| crystal | space group | system | method | remark | formation energy [eV] |
|---|---|---|---|---|---|
| Hf<sub>3</sub>ZrN<sub>4</sub> | No. 123 | neutral N vacancy (V<sub>N</sub>) (next to 5 Hf and 1 Zr), 32-atom cell, from the pure elements | PBEsol | doubtful: it includes the strain energy of another functional's geometry | 3.59 |
| Fe<sub>4</sub>Co<sub>3</sub>Pd | No. 229 | neutral Fe vacancy (V<sub>Fe</sub>), 32-atom cell, from the pure elements | r²SCAN | doubtful: it includes the strain energy of another functional's geometry | 1.24 |
| Ba<sub>6</sub>SiGeO<sub>10</sub> | No. 121 | neutral O vacancy (V<sub>O</sub>) (next to 1 Si), 36-atom cell, from the pure elements | RPBE | doubtful: it includes the strain energy of another functional's geometry | 5.43 |
| SnGeSi<sub>4</sub>N<sub>8</sub> | No. 160 | neutral N vacancy (V<sub>N</sub>) (next to 1 Ge and 3 Si), 28-atom cell, from the pure elements | PET-OMat-S (machine-learned potential) | - | 2.99 |
| spinel Sn<sub>3</sub>N<sub>4</sub> | No. 227 | neutral N self-interstitial (N<sub>i</sub>), 28-atom cell, Sn-rich | PBEsol | doubtful | 3.43 |
| vulcanite CuTe | No. 59 | neutral Cu vacancy (V<sub>Cu</sub>), 32-atom cell, Te-rich | r2SCAN+D3(BJ)-ATM | doubtful: it includes the strain energy of another functional's geometry | 0.21 |
| ZnAlGaSe<sub>4</sub> | No. 82 | neutral antisite Ga on the Al sublattice (Ga<sub>Al</sub>), 35-atom cell, from the pure elements | PBEsol | - | 0.61 |
| MoPt<sub>2</sub>Si<sub>3</sub> | No. 26 | neutral antisite Pt on the Mo sublattice (Pt<sub>Mo</sub>), 24-atom cell, from the pure elements | PBEsol | - | 1.11 |